{"formula": "ZrTi2Mn9", "sg": "C2/m", "xc": "r²SCAN", "max. atomic-sphere spin moment ms [Bohr magnetons]": 3.26}
{"formula": "AuK₅Sb₂", "sg": "No. 166", "xc": "r²SCAN+rVV10 shifted to the HSE06 gap", "calculated E_onset − Eg [eV]": 0.43, "photon energy at which the direct absorption coefficient reaches 10 μm⁻¹ [eV]": 2.27, "α_direct at λ = 589 nm [per μm]": 1.9, "theoretical maximum power conversion efficiency of a 0.5 μm thick solar cell from direct absorption [%]": 18.1}